DFT results

DyAl3(01-12) [R-3m], outermost layer Al, subsurface Dy
functional: r2SCAN
work function: 3.90 eV

Mg2Pt3O8 [C2/m], vacant magnesium site
functional: r²SCAN with HSE06 band edges
remark: further charges may be stable
transition level above valence band (-1/-2): 1.60 eV
transition level below conduction band (-1/-2): 1.44 eV

Mg3MoN4 [Pmn21], C on N's site, site 4b at 0.23 0.68 0.6
functional: HSE06
transition level above valence band (+1/0): 0.94 eV
transition level below conduction band (+1/0): 3.31 eV
transition level above valence band (0/-1): 1.65 eV
transition level below conduction band (0/-1): 2.60 eV

Ba2AgZn4Ga3 [P-4m2], neutral vacant gallium site, 2g (0, 0.5, 0.63), gallium-rich growth
functional: r2SCAN
unrelaxed formation energy: 1.60 eV
change of net moment: 0.0 μB

3R-MoSeS [R3m], interstitial S, in the growth that favours it most
functional: r²SCAN+rVV10 with HSE06 band edges
formation energy with Fermi level at valence band top (charge +2): 4.16 eV
formation energy with Fermi level at valence band top (charge +1): 3.93 eV
formation energy with Fermi level at valence band top (charge 0): 3.53 eV
formation energy with Fermi level at valence band top (charge -1): 4.99 eV
formation energy with Fermi level at valence band top (charge -2): 6.63 eV

TiPt8 [I4/mmm], Pt and Ti on each other's sites, charge: 0
functional: r2SCAN
energy to exchange two nearby atoms: 1.36 eV

CrSiSe3 [R-3]
functional: HSE06
computed layer band gap: 2.14 eV

CsB5O6(OH)4·2H2O [C2/c]
functional: r²SCAN+rVV10
formation energy: -1.92 eV per atom